DFT results

Within r2SCAN, trigonal Hf6N in P-31c, no. 163 is found to have an elastic constant (C11) of 218 GPa, an elastic constant (C12) of 104 GPa, an elastic constant (C13) of 76.8 GPa, an elastic constant (C33) of 248 GPa, an elastic constant (C44) of 83.0 GPa and an elastic constant (C15) of -5.2 GPa.
SrLa2Pd2 in P4/mbm was studied in r2SCAN, where its plasma frequency equals 2.80 eV, its rms Fermi velocity equals 3.33 ×10⁵ m/s, its resistivity times mean free path equals 22.5 ×10⁻¹⁶ Ω m², its lowest plasma frequency equals 2.68 eV, its highest plasma frequency equals 2.86 eV and its resistivity times mean free path along best axis equals 21.6 ×10⁻¹⁶ Ω m².
trigonal ZnSb2O6 (zinc antimonate) in P-31m, no. 162 was studied in r2SCAN, where its hole mass (in the ab plane) equals 12 m_e and its hole mass (along c) equals 1.4 m_e.
monoclinic Mn5Pd6Sb in P2/m, no. 10 was studied in r2SCAN, where its sizes of spin moments (with spin-orbit coupling, Mn) equals 4.14 μB.
Within r2SCAN, Y4Rh3Zn in P4/mmm is found to have a field gradient Vzz (Y) of 1.69 ×10²¹ V/m², a field gradient's asymmetry (Y) of 0.50, a field gradient Vzz (Zn) of 0.35 ×10²¹ V/m², a field gradient's asymmetry (Zn) of 0.00, a quadrupole coupling size (Zn) of 1.02 MHz and a highest NQR line (Zn) of 0.307 MHz.
tetragonal In2SSe2 in I4_1md, no. 109 was studied in r2SCAN, where its r2SCAN gap without the coupling equals 1.88 eV.
YMnSi in P4/nmm was studied in r2SCAN, where its permittivity at 633 nm (ε1) equals 5.2 and its permittivity at 633 nm (ε2) equals 20.
Within r2SCAN, Mn4AuC2As in P-6m2 is found to have a formation energy of -0.1 eV/atom.
tetragonal GeMoV2 in P4_2/mmc, no. 131 was studied in r2SCAN (remark: metallic, and in good metals electrons carry most of the heat), where its bulk over shear modulus equals 1.87, its longitudinal sound speed equals 6.79 km/s, its transverse sound speed equals 3.79 km/s, its mean sound speed equals 4.22 km/s, its Debye temperature equals 523 K and its minimum lattice thermal conductivity equals 1.4 W/(m K).
tetragonal ScTe2Y2 in P4/mbm, no. 127 was studied in r2SCAN+rVV10, where its plasma frequency equals 1.51 eV, its rms Fermi velocity equals 2.04 ×10⁵ m/s, its resistivity times mean free path equals 47.9 ×10⁻¹⁶ Ω m², its lowest plasma frequency equals 1.40 eV, its highest plasma frequency equals 1.57 eV and its resistivity times mean free path along best axis equals 43.7 ×10⁻¹⁶ Ω m².
TaAl3 in Pmmn was studied in r2SCAN, where its mean Bader basin volume (Ta) equals 24.3 Å³ and its mean Bader basin volume (Al) equals 12.8 Å³.
Within r2SCAN, hexagonal PdPtTc6 in P-6m2, no. 187 is found to have a mean Bader charge (Tc) of 0.27 e, a mean Bader charge (Pd) of -0.62 e and a mean Bader charge (Pt) of -1.01 e.